[PBEsol] In5GaAl2N2P6 [Cm]: ΔE_mix vs. R3m Ga3AlNP3 and R3m In3AlNP3 = -22.71 meV/atom